Calculated properties

* Ga4P2NAs (Pm): GFN1-xTB (tight binding) mixing enthalpy with respect to Pmm2 Ga<sub>4</sub>P<sub>3</sub>As and Pmm2 Ga<sub>4</sub>N<sub>3</sub>As 11.35 meV per atom